| crystal | symmetry | theory | remark | result |
|---|---|---|---|---|
| Y3Ga2InN6 (yttrium gallium indium nitride) | No. 12 | TM | - | calculated VBM–CBM gap 0.28 eV |
| intermetallic HfPdPb | No. 216 | r2SCAN | - | formation energy per atom -0.53 eV atom⁻¹ |
| CaCd3ZnTe5 | R3m | r2SCAN | without LO-TO splitting | ω_max(Γ) 226 cm⁻¹ |
| diyttrium trisulfide (Y2S3) | No. 148 | PBEsol | without LO-TO splitting | ω_max(Γ) 333 cm⁻¹ |